Calculations on tellurium on the iodine site (Te_I) (3-fold site) in BeRbI3 (space group C2/m) (1 of 18 replaced) with HSE yield a computed largest E_g near the Fermi energy of 2.737 eV, a computed gap between the highest occupied and lowest unoccupied levels of 1.659 eV, a net spin magnetisation per cell of 1 Bohr magnetons and a largest local spin magnetic moment μ_spin of 0.380 Bohr magnetons.